PBEsol gives Sr5O4 (space group I4/m) an elastic tensor component C44 of 47.56 GPa, a ν (Hill average) of 0.223, a longitudinal wave speed cL in a polycrystal of 5.051 km s⁻¹, a transverse acoustic velocity vT in polycrystalline form of 3.015 km s⁻¹ and a θD from elastic constants of 368.1 K.

HSE06 gives a Sr(Mg) center in hexagonal MgMoN2 (space group #194) (on 1 of 8 sublattice sites) a calculated largest Eg near the Fermi energy of 1.096 eV and a calculated ε(lowest unoccupied) − ε(highest occupied) of 1.096 eV.

r2SCAN gives the cubic ZrPtPdIn (1 1 0) surface (space group #216) (film 6.9 angstroms in thickness) an electronic density of states near the Fermi level (within about 0.2 eV) of 0.524 states/eV per atom.

PBEsol gives monoclinic Y4N2STe2 (space group #12) (remark: without LO-TO splitting) a highest-frequency Γ mode without LO–TO splitting of 639 1/cm.

PBEsol+DMFT predicts that monoclinic RuAg2SOF4 (space group #8) has a maximum dynamically screened moment of a d shell in the paramagnetic state of 0.000 μB and a largest instantaneous d-shell magnetic moment of 1.403 μB.

AM05 gives tetragonal Zr3Ge (space group #82) an electronic density of states near the Fermi level (within about 0.4 eV) of 0.995 states/eV per atom.

LDA predicts that a Ga(Ge) center (site 2 of 3) in orthorhombic TiGe3O8 (space group #47) (on 1 of 9 sublattice sites) (remark: doubtful: it includes the strain energy of another functional's geometry) has an energy of substitution of 1.26 eV.

PBEsol predicts that a neutral H(i) center in monoclinic Co3Se4O10Cl2 (space group #12) (38-site supercell) has a total spin magnetic moment of the cell of 17 μB and a highest spin magnetic moment among all atomic sites of 2.439 μB.

r2SCAN gives an Ag(Mg) center in tetragonal Mg4IrCu (space group #97) (on 1 of 32 sublattice sites) an electronic density of states near the Fermi level (within about 0.4 eV) of 0.267 states/eV per atom.

PET-OMAD-S (machine-learned potential) predicts that Pb6SeS3Te2 (space group C2) has a V/N of 28.8 A^3/atom.

PBEsol gives a Br(Te) center in trigonal Pt3Bi4Te2 (space group #157) (on 1 of 6 sublattice sites) an energy of substitution of 0.22 eV.

HSE06 predicts that a Rh(Te) center in β-TeO3 (on 1 of 8 sublattice sites) (remark: doubtful: it includes the strain energy of another functional's geometry) has an energy of substitution of 4.03 eV.

PBEsol gives a Zn(Mg) center in tetragonal Mg2CuAlSe4 (space group #121) (on 1 of 8 sublattice sites) an energy of substitution of 1.06 eV.

HSE06 gives a neutral Rh(Hf) center in tetragonal HfIrRh2 (space group #123) (supercell size: 32 atoms, reference: pure elements) (remark: doubtful: it includes the strain energy of another functional's geometry) a formation energy E_f of 4.19 eV.

HSE06 predicts that Pd substituting for Sn in fluorite-type PtSn2 (space group Fm-3m) (1 in 16) has an electronic density of states near the Fermi level (within about 0.4 eV) of 0.298 states/eV per atom.

SevenNet-0 (machine-learned potential) predicts that trigonal AuSnAs (space group #156) has an elastic tensor component C44 of 29.11 GPa, a ν (Hill average) of 0.410, a longitudinal wave speed cL in a polycrystal of 2.851 km s⁻¹, a transverse acoustic velocity vT in polycrystalline form of 1.112 km s⁻¹ and a θD from elastic constants of 131.9 K.